Computed values

## CaLu3Pd4 (Im-3m)
DFT-r2SCAN results
energy of formation: -0.86 eV/atom

## LiHfON (P4/mmm)
DFT-HSE06 results
calculated least direct gap: 0.75 eV
calculated band gap with spin-orbit coupling: 0.64 eV
density: 8.74 g/cm³
energy above competing phases: 45 meV/atom

## Li6AlSn (P4/mmm)
r2SCAN, from the optical spectrum results
plasma energy of the free electrons: 5.66 eV

## Cu2ZnGa2Te5 (C2)
DFT-r2SCAN results
density: 5.84 g/cm³
energy above competing phases: 12 meV/atom
cohesive energy: 3.01 eV/atom

## LuCoC (P42/mmc)
r2SCAN+rVV10, for the best-conducting or the mean polarisation results
energy of the lowest plasmon for the best-conducting or the mean polarisation: 17.58 eV

## SrP3 (C2/m)
DFT-HSE06 results
calculated band gap: 0.32 eV

## Zr3GaH (Pm-3m)
DFT-PBE results
energy of formation: -0.42 eV/atom

## LiBS4 (C2/c)
the learned potential PET-MAD, at its own relaxed structure and not DFT's results
volume in a learned potential, at its own relaxed structure: 20.17 Å³ per atom
formation energy in a learned potential, at its own relaxed structures: -0.530 eV per atom
energy above rivals in a learned potential, at its own relaxed structures: 95 meV per atom